First-principles data

## amorphous TiO2, interstitial F
DFT-HSE06 results
remark: this method failed its lab check; a learned potential made the glass; the carrier often lies away from the defect
site-to-site spread (1σ) of the (0/-1) transition level above the valence band maximum: 0.29 eV

## amorphous Ta0.2857O0.7143, Mo incorporated on the Ta site
DFT-HSE06 results
remark: this method failed its lab check; a learned potential made the glass
site-to-site spread (1σ) of the (+1/0) transition level above the valence band maximum: 0.35 eV
site-to-site spread (1σ) of the (0/-1) transition level above the valence band maximum: 0.34 eV
site-to-site spread (1σ) of the (-1/-2) transition level above the valence band maximum: 0.29 eV